[HSE] InAlB2N4 (space group Pm): computed lowest direct band-gap energy E_dir = 3.498 eV
[r²SCAN+SOC] triclinic ordered Ag2ZnSiSe1.5S2.5 (space group #1), +4.5% uniaxial strain along [100], other dimensions held: computed lowest direct band-gap energy E_dir = 1.748 eV
[evGW0@PBEsol] orthorhombic ordered RbLiZn0.5Cd0.5Se2 (space group #21): computed lowest direct band-gap energy E_dir = 3.044 eV
[BEEF-vdW] tetragonal Al2CaTe4 (space group #97), on the lattice of SrAl2Te4: computed lowest direct band-gap energy E_dir = 1.526 eV